First-principles data

optB88-vdW//rev-vdW-DF2 gives the CH3C(O)O adsorbate on Mo(111) (remark: the same calculation in rev-vdW-DF2 missed its lab check) a formation energy relative to CH4(g), H2O(g) and H2(g) of -0.19 eV.

hybrid DFT (HSE06) gives F interstitial in amorphous InGaZnO4 (at a site where it rests at charge -1 as a fluoride ion, with F bonded to Zn at 1.96 Å, In at 2.11 Å, Zn at 2.38 Å, Fermi level at the conduction band minimum, against ½F2) (remark: a learned potential made the glass; not checked against measurements; one site in one model) a defect formation energy E^f[X^q] for q = -1 of -2.96 eV.

r2SCAN+rVV10//rev-vdW-DF2 predicts that Al(CH3CH(CH2)CH3)(MeCp) adsorbed on Al/Sc-terminated Al3Sc(111) (remark: the same calculation in rev-vdW-DF2 missed its lab check; some starts fell apart, so it may be short-lived) has a formation energy referenced to solid Al and gas-phase CH4 and H2 of 8.71 eV.

DD-PBE0 gives interstitial O in amorphous In-Zn oxide (In:Zn = 5:1) (at a site where it rests at charge 0 as a peroxide ion, with O bonded to In at 2.16 Å, In at 2.24 Å, and O bonded to In at 2.16 Å, In at 2.28 Å, Fermi level at the conduction band minimum, against ½O2) (remark: a learned potential made the glass; not checked against measurements, and a related check on crystals missed; a single hole may be bound too weakly; one site in one model; includes a lasting rearrangement of the glass) a defect formation energy E^f[X^q] for q = -1 of 0.42 eV.

hybrid DFT (HSE06) gives substitutional Cl on the O site in amorphous In-Zn-O (In:Zn = 1:1) (at an O site originally bonded to Zn at 1.97 Å, In at 2.17 Å, In at 2.17 Å, In at 2.22 Å, Fermi level at the conduction band minimum, against ½Cl2 and ½O2) (remark: a learned potential made the glass; not checked against measurements; one site in one model) a defect formation energy E^f[X^q] for q = +1 of 1.30 eV.

RPBE//rev-vdW-DF2 gives SiCl2F adsorbed on Si-terminated TaSi2(10-12) (remark: the same calculation in rev-vdW-DF2 missed its lab check) a ΔE_form (ref. HF(g), SiH4(g), HCl(g), H2(g)) of -2.63 eV.

optB88-vdW//rev-vdW-DF2 gives the adsorption system BOC(CF3)(CHC(CF3)(O)) on iridium (211) (remark: the same calculation in rev-vdW-DF2 missed its lab check) a formation energy relative to BH3(g), H2O(g), CH4(g), HF(g) and H2(g) of 4.96 eV.

rev-vdW-DF2 gives N(CH3)2 adsorbed on Ni-terminated δ-Ni2Si(100) (axes b < a < c) (remark: this method missed its lab check) a formation energy relative to CH4(g), NH3(g) and H2(g) of 0.96 eV.

optB88-vdW//rev-vdW-DF2 predicts that the CH3C(O)CHCHCHCH adsorbate on Rh(111) (remark: the same calculation in rev-vdW-DF2 missed its lab check) has a formation energy relative to CH4(g), H2O(g) and H2(g) of 4.84 eV.

rev-vdW-DF2 predicts that Me-amd adsorbed on Al/Ni-terminated NiAl(110) (Me-amd: N,N'-dimethylacetamidinate) (remark: this method missed its lab check) has a formation energy relative to CH4(g), NH3(g) and H2(g) of 3.18 eV.

RPBE//rev-vdW-DF2 predicts that surface-bound B2 on IrSi (011) in the b < a < c axis setting, Si-terminated (remark: the same calculation in rev-vdW-DF2 missed its lab check) has an E_form using BH3 gas and H2 gas as references of -0.85 eV.

rev-vdW-DF2 gives CHNH2 adsorbed on Si-terminated C54-TiSi2(111) (remark: this method missed its lab check) a formation energy relative to CH4(g), NH3(g) and H2(g) of 1.20 eV.

HSE06+D3(BJ) gives an O vacancy near the interface of amorphous HfO2 on monolayer WS2 (5.2 Å into the amorphous HfO2 from interface 1, at a site bonded to 4 Hf, Fermi level at the VBM of monolayer WS2, against O2 molecules) (remark: one site in one model; includes a wider rearrangement of the stack; not converged with the cell's size; a lower structure may be missing; not checked against measurements) an E^f (q = +2) of 0.22 eV.

r2SCAN+rVV10//rev-vdW-DF2 predicts that surface-bound CCHCC on PtSi (011) in the b < a < c axis setting, Si-terminated (remark: the same calculation in rev-vdW-DF2 missed its lab check) has an E_form using CH4 gas and H2 gas as references of 7.65 eV.

r2SCAN+rVV10//rev-vdW-DF2 gives CH3C(CH)OH adsorbed on Si-terminated CoSi2(111) (remark: the same calculation in rev-vdW-DF2 missed its lab check) a formation energy relative to CH4(g), H2O(g) and H2(g) of 2.83 eV.

HISS predicts that a single N-for-O substitution in an amorphous oxide with cation composition In:Ga:Zn = 1:3:2 (at an O site originally bonded to Ga at 1.85 Å, In at 2.09 Å, In at 2.09 Å, Fermi level at the conduction band minimum, against ½N2 and ½O2) (remark: a learned potential made the glass; not checked against measurements, and a related check on crystals missed; one site in one model) has a defect formation energy E^f[X^q] for q = +1 of 5.97 eV and a defect formation energy E^f[X^q] for q = -1 of 3.90 eV.

HISS gives interstitial F in non-crystalline Ga-Zn oxide of metal ratio Ga:Zn = 5:1 (at a site where it rests at charge -1 as a fluoride ion, with F bonded to Ga at 1.98 Å, Ga at 2.06 Å, Fermi level at the conduction band minimum, against ½F2) (remark: a learned potential made the glass; not checked against measurements; one site in one model) a defect formation energy E^f[X^q] for q = -1 of -3.88 eV.

optB88-vdW//rev-vdW-DF2 gives cyclo[CCHCHCCHCH] adsorbed on W(110) (remark: the same calculation in rev-vdW-DF2 missed its lab check) an E_form using CH4 gas and H2 gas as references of 5.35 eV.

optB88-vdW//rev-vdW-DF2 gives Al(C2H5)F* on Al-terminated Al3Ti(110) (remark: the same calculation in rev-vdW-DF2 missed its lab check) a ΔE_form (ref. Al(s), CH4(g), HF(g), H2(g)) of -1.41 eV.

RPBE//rev-vdW-DF2 predicts that SiHI2 adsorbed on Si-terminated ZrSi2(021) (axes c < a < b) (remark: the same calculation in rev-vdW-DF2 missed its lab check) has a formation energy relative to HI(g), SiH4(g) and H2(g) of -1.69 eV.

r2SCAN+rVV10 gives an O vacancy near the interface of amorphous HfO2 on monolayer WSe2 (2.0 Å into the amorphous HfO2 from interface 2, at a site bonded to 3 Hf, Fermi level at the VBM of monolayer WSe2, against O2 molecules) (remark: one site in one model; a lower structure may be missing; not checked against measurements) an E^f (q = +2) of 3.43 eV.

hybrid DFT (HSE06) predicts that the H interstitial at the a-SiO2/a-InGaZnO4 interface, structural model 2 (2.0 Å into the amorphous SiO2 from interface 2, bonded to 1 O at charge +1, bonded to 1 Ga + 1 In at charge -1, Fermi level at the VBM of amorphous InGaZnO4, against H2 molecules) (remark: one site in one model; not checked against measurements) has an E^f (q = +1) of -3.26 eV.

DFT (r2SCAN) gives a single N-for-O substitution in an amorphous oxide with cation composition In:Ga:Zn = 1:1:2 (mean over sites, Fermi level at the conduction band minimum, against ½N2 and ½O2) (remark: a learned potential made the glass; not checked against measurements, and a related check on crystals missed) a defect formation energy E^f[X^q] for q = +1 of 5.51 eV and a defect formation energy E^f[X^q] for q = -1 of 3.86 eV.

r2SCAN+rVV10//rev-vdW-DF2 predicts that Al(CH3)3F adsorbed on Al-terminated RuAl(100) precovered with 16.7 F per nm² (1.07 nm² cell) (remark: the same calculation in rev-vdW-DF2 missed its lab check on clean surfaces; the surface itself rearranges; an adsorbed state may be short-lived; the search may have missed a lower arrangement of the layer) has a ΔE_form (ref. Al(s), CH4(g), HF(g), H2(g)) of 0.76 eV.